{"compound": "Pb2HfSnO6", "space_group": "No. 225", "method": "DFT (PBEsol)", "E_form [eV/atom]": -2.00}
{"compound": "Sn2GeSi", "space_group": "No. 156", "method": "DFT (PBEsol)", "E_form [eV/atom]": 0.09}
{"compound": "AlSbO4", "space_group": "No. 154", "method": "DFT (PBE)", "E_form [eV/atom]": -1.84}
{"compound": "Y3Sc2BN6", "space_group": "No. 10", "method": "DFT (PBEsol)", "E_form [eV/atom]": -1.18}
{"compound": "A15 Nb3Ge", "space_group": "No. 223", "method": "DFT (r2SCAN)", "E_form [eV/atom]": -0.34}
{"compound": "Au2Na3Ag3Se4", "space_group": "No. 8", "method": "MACE-MPA-0 (machine-learned potential)", "E_form [eV/atom]": -0.41}
{"compound": "Si2CGe", "space_group": "No. 156", "method": "DFT (PBEsol)", "E_form [eV/atom]": 0.35}
{"compound": "InB5N4P2", "space_group": "No. 8", "method": "rev-vdW-DF2", "E_form [eV/atom]": -0.22}
{"compound": "Sn2TiGeS4Se4", "space_group": "No. 5", "method": "PET-OMAD-S (machine-learned potential)", "E_form [eV/atom]": -0.44}
{"compound": "InGa5N6", "space_group": "No. 8", "method": "DFT (PBE)", "remark": "doubtful: it includes the strain energy of another functional's geometry", "E_form [eV/atom]": -0.31}
{"compound": "WMoTe4", "space_group": "P-6m2", "method": "SCAN", "remark": "doubtful: it includes the strain energy of another functional's geometry", "E_form [eV/atom]": -0.13}
{"compound": "TaNb3C4", "space_group": "R-3m", "method": "DFT (PBE)", "remark": "doubtful: it includes the strain energy of another functional's geometry", "E_form [eV/atom]": -0.64}